{"compound": "L12 TiIr3", "system": "Pt_Ti center, 1 in 8", "method": "optB88-vdW", "remark": "doubtful: it includes the strain energy of another functional's geometry", "ΔE_sub [eV]": 3.65}